Simulation summary

rev-vdW-DF2//r2SCAN+rVV10 run on HNMe2 adsorbed on hydroxylated α-Al2O3(0001), with 5.1 terminal OH and 5.1 bridging OH per nm², coverage 0.73 × 10¹⁴ cm⁻², molecular state (remark: not checked against measurements; at best metastable, as a reacted form is lower in r2SCAN+rVV10; a bond of the surface opens) finished: adsorption energy (negative if bound) = -1.23 eV
rev-vdW-DF2 run on SiH₄ adsorbate on the Si-terminated (011) surface of IrSi (axis setting b < a < c) precovered with 8.9 Cl atoms per nm², in-plane cell area 1.57 nm² (remark: this method missed its lab check on clean surfaces) finished: adsorption energy (negative if bound) = -0.19 eV